Task: estimate the GGA-PBEsol result for Fe<sub>2</sub>Se<sub>2</sub>Tl (I4/mmm, #139).
Answer: DOS near E<sub>F</sub> (about ±0.2 eV) 0.560 states/eV per atom, near-E<sub>F</sub> spin polarization 16.36 % and maximum site-projected spin moment 2.586 μ_B

Q: What does MS-B86bl give for a (110) slab of InLaMgZn (F-43m, #216) (thickness t = 12.8 Å)?
A: The work function is 3.60 eV.

Task: estimate the GGA-PBEsol result for a (11-20) slab of AsGa<sub>2</sub>N (R3m, #160) (thickness t = 3.6 Å).
Answer: CBM depth below vacuum 3.45 eV

Q: What does GGA-PBEsol give for LaPt<sub>2</sub>Si<sub>2</sub> (Fmmm, #69)?
A: The bulk modulus B<sub>0</sub> is 142 GPa.